Calculated properties

monoclinic Ba2 Cu2 La2 S3 Se3 (Pm)
functional: r2SCAN
electron effective mass m*: 0.58 m₀

orthorhombic Cd2 Cu3 Ni3 (Pmmm)
functional: MACE-MPA-0 (machine-learned potential)
incompressibility: 126 GPa

tetragonal Ir3 V1 (I4/mmm)
functional: HSE06
calculated bandgap: 0.0 eV

tetragonal Sb4 Zr3 (I4/mmm)
functional: vdW-DF2
remark: doubtful: it includes the strain energy of another functional's geometry
enthalpy of formation: -0.2 eV atom⁻¹

tetragonal Rh8 Ru1 (I4/mmm), -2% biaxial strain in the (001) plane
functional: PBEsol
density of states within about 0.2 eV of the Fermi energy: 1.081 states/eV per atom
E(ε) − E(0): 18.90 meV/atom
average in-plane stress (σ_xx + σ_yy)/2 (tensile > 0): -11.26 GPa

rhombohedral Al1 As2 Ga3 Sb2 (R3m)
functional: LDA
volume: 25 Å³ per atom

HgMgTe2 (P3m1)
functional: PBEsol
calculated bandgap: 0.3 eV

orthorhombic B6 Nb4 V1 (Cmmm)
functional: rev-vdW-DF2
remark: doubtful: it includes the strain energy of another functional's geometry
enthalpy of formation: -0.7 eV atom⁻¹